Computed values

pair of neutral Si and S atoms in vacuum, stationary S atom bombarded by Si at the stated lab energy, classical treatment, repulsive wall only, lowest state found | scalar-relativistic r²SCAN (remark: not checked against measurements) | nuclear stopping cross section (at 188 eV) 280 eV Å² | nuclear stopping cross section (at 563 eV) 446 eV Å² | nuclear stopping cross section (at 1876 eV) 676 eV Å² | nuclear stopping cross section (at 5628 eV) 831 eV Å²